Simulation summary

ordered Cd₀.₅Hg₀.₅Te [P-4m2] (+2% biaxial (100) strain at constant perpendicular cell length) was studied in SevenNet-0+D3(BJ) (machine-learned potential), where its min. optical phonon freq. at Γ (imag. as negative) equals 23.10 cm⁻¹.
PbTaCSn [Pmm2] was studied in DFT-PBE, where its enthalpy of formation equals 0.57 eV/atom.
the lead titanium tantalum oxide Pb₂TiTaO₆ [P4/mmm] (uniaxial strain ε = +1.6% along [110]) was studied in DFT-PBE, where its mean lateral strain ε_lat equals -0.574 %.
Within DFT-PBEsol, ordered Ge₀.₁₂₅Si₀.₈₇₅ [P-43m] ((001) in-plane biaxial strain of -0.75%) (remark: without LO-TO splitting) is found to have a highest-frequency Γ mode without LO–TO splitting of 504 cm⁻¹.
the tantalum ruthenium cobalt silicide Ta₃RuCo₂Si₃ [Pmma] was studied in DFT-PBE, where its enthalpy of formation equals -0.46 eV/atom.
the scandium gallium aluminum oxide ScGaAl₂O₆ [R3] (R3 site ordering, fraction of unlike pairs = 50%) was studied in DFT-PBE (remark: doubtful: it includes the strain energy of another functional's geometry), where its enthalpy of formation equals -2.76 eV/atom.
Within DFT-PBEsol, Ta5SbAs3 [Cm] (+2% biaxial strain in the (001) plane) is found to have a longest As–neighbour distance in the first coordination sphere of 2.877 Å and an εzz (z normal to the (001) plane) of -1.363 %.
Within WC, CdSnSeTe [R3m] is found to have a mean atomic volume of 27.2 A^3/atom.